Q: What does DFT-PBE give for Si2CGe (space group P3m1)?
A: The N(E) within ~0.2 eV of E$_{F}$ is 0.133 states/eV per atom.

Q: What does DFT-PBEsol give for ordered Ga$_{0.5}$Al$_{0.25}$In$_{0.25}$As$_{0.25}$P$_{0.75}$ (space group Cm, #8)?
A: The ΔE$_{f}$ is -0.36 eV per atom.

Task: estimate the DFT-PBE result for Sc4Co4Zn3In (space group Amm2).
Answer: a-axis length 8.382 Å, b-axis lattice constant 5.023 Å and c-axis lattice parameter 9.108 Å

Task: estimate the DFT-PBEsol result for Zr$_{3}$Al$_{3}$C$_{5}$ (space group P6$_{3}$/mmc, #194) (-4.5% biaxial strain in the (10-10) plane).
Answer: cell volume per atom 11.2 A^3/atom